DFT results

formula	system	theory	remark	ΔG° at 25 °C [kJ/mol]
aqueous conversion of [Zn(C2H3O2)2(H2O)4] (octahedral, singlet, ligand bound by 2 carboxyl O) to [Zn(C2H3O2)2(H2O)3] (octahedral, singlet, ligand bound by 3 carboxyl O)	balanced by liquid water; ligand, in any protonation state: acetate	LC-ωPBE-D3(BJ)/SMD//B3LYP-D4 with no outer waters	not checked against measurements	-9.8